an otherwise bare amorphous Al2O3 slab carrying 5.4 adsorbed HCl per nm² (1.11 nm² cell) was studied in r2SCAN+rVV10 (remark: a rebuilt layer, which a real surface needn't reach; one patch of a glass that a learned potential made), where its E_v of the slab's upper half relative to E_vac equals -7.97 eV and its E_LUMO − E_vac for the upper half of the slab equals -4.08 eV. Within r2SCAN+rVV10, AlN(10-10), with one OH on each top Al and one H on each top N, after adsorbing 6.5 HCl per nm² (0.93 nm² cell) (remark: a rebuilt layer, which a real surface needn't reach; the starting surface has a lower form) is found to have an E_v of the slab's upper half relative to E_vac of -6.65 eV and an E_LUMO − E_vac for the upper half of the slab of -2.52 eV. Within r2SCAN+rVV10, initially bare MgO(100), after replacing 11.4 O per nm² by 2 F each (1.41 nm² cell) (remark: a rebuilt layer, which a real surface needn't reach; the slab may be too thin) is found to have an E_v of the slab's upper half relative to E_vac of -6.87 eV and an E_LUMO − E_vac for the upper half of the slab of -1.33 eV. rearranged, initially bare β-Si3N4(0001) with 2.7 N/nm² each replaced by 3 F (1.50 nm² cell) was studied in HSE06//r2SCAN+rVV10 (remark: a rebuilt layer, which a real surface needn't reach; this coverage is unstable against its neighbours, or a lower structure was missed), where its E_v of the slab's upper half relative to E_vac equals -8.10 eV and its E_LUMO − E_vac for the upper half of the slab equals -2.22 eV. Within r2SCAN+rVV10, hydroxylated monoclinic HfO2(001), with 7.6 bridging OH per nm², after adsorbing 7.6 HCl per nm² (1.05 nm² cell) is found to have an E_v of the slab's upper half relative to E_vac of -8.01 eV and an E_LUMO − E_vac for the upper half of the slab of -3.67 eV. Within r2SCAN+rVV10, a rearranged bare (010)-oriented beta-Ga2O3 surface that has adsorbed 0.7 × 10¹⁴ HF molecules/cm² (1.37 nm² cell) (remark: a rebuilt layer, which a real surface needn't reach) is found to have an E_v of the slab's upper half relative to E_vac of -7.29 eV and an E_LUMO − E_vac for the upper half of the slab of -4.47 eV. Within r2SCAN+rVV10, the InP(110) surface carrying 1.4 adsorbed hydrogen atoms per nm², with no adsorbates beforehand (1.47 nm² cell) (remark: this method missed its lab check on level shifts) is found to have an E_v of the slab's upper half relative to E_vac of -5.06 eV and an E_LUMO − E_vac for the upper half of the slab of -3.70 eV. Within HSE06//r2SCAN+rVV10, bixbyite-type In2O3(111) with 6.8 HBr per nm² adsorbed on the clean surface (1.78 nm² cell) (remark: a rebuilt layer, which a real surface needn't reach) is found to have an E_v of the slab's upper half relative to E_vac of -8.06 eV and an E_LUMO − E_vac for the upper half of the slab of -4.89 eV. fluorinated monoclinic ZrO2(001), with 7.5 bridging F per nm², after adsorbing 1.9 HF per nm² (1.07 nm² cell) was studied in HSE06//r2SCAN+rVV10, where its E_v of the slab's upper half relative to E_vac equals -9.31 eV and its E_LUMO − E_vac for the upper half of the slab equals -3.69 eV. fluorinated w-ZnO(0001) (5.6 bridging F nm⁻²) after O → 2 F substitution at 2.8 O sites nm⁻² (1.08 nm² cell) was studied in r2SCAN+rVV10 (remark: a rebuilt layer, which a real surface needn't reach; the polar slab has an unscreened field), where its E_v of the slab's upper half relative to E_vac equals -7.34 eV and its E_LUMO − E_vac for the upper half of the slab equals -5.64 eV. Within HSE06//r2SCAN+rVV10, the initially bare GaN(10-10) surface at HF coverage of 3.0 nm⁻² (0.99 nm² cell) is found to have an E_v of the slab's upper half relative to E_vac of -7.60 eV and an E_LUMO − E_vac for the upper half of the slab of -3.81 eV. Within r2SCAN+rVV10, H-passivated Si(110) (one H per top Si atom) in which 4.8 H/nm² have been swapped for Br (1.25 nm² cell) (remark: this method missed its lab check on level shifts) is found to have an E_v of the slab's upper half relative to E_vac of -5.53 eV and an E_LUMO − E_vac for the upper half of the slab of -4.33 eV. Within HSE06//r2SCAN+rVV10, a rearranged form of fluorinated rutile TiO2(110), with terminal F and bridging F, after replacing 5.2 O per nm² by 2 F each (1.15 nm² cell) (remark: a rebuilt layer, which a real surface needn't reach; sensitive to the slab's thickness) is found to have an E_v of the slab's upper half relative to E_vac of -10.47 eV and an E_LUMO − E_vac for the upper half of the slab of -5.91 eV. Si0.5Ge0.5(100)-(2×1), one H on each dimer atom, with 4.9 H nm⁻² subsequently substituted by I (1.23 nm² cell) was studied in HSE06//r2SCAN+rVV10 (remark: one random arrangement of the alloy; r2SCAN+rVV10 missed its lab check on level shifts), where its E_v of the slab's upper half relative to E_vac equals -5.95 eV and its E_LUMO − E_vac for the upper half of the slab equals -4.21 eV. Within r2SCAN+rVV10, the initially clean α-MoO3(010) surface with 1.5 O atoms per nm² each replaced by 2 F (1.29 nm² cell) (remark: the slab may be too thin) is found to have an E_v of the slab's upper half relative to E_vac of -9.03 eV and an E_LUMO − E_vac for the upper half of the slab of -7.00 eV. Within r2SCAN+rVV10, a rearranged form of amorphous InGaZnO4 with OH, after replacing 1.7 OH per nm² by Br (1.16 nm² cell) (remark: one patch of a glass that a learned potential made) is found to have an E_v of the slab's upper half relative to E_vac of -7.17 eV and an E_LUMO − E_vac for the upper half of the slab of -4.85 eV.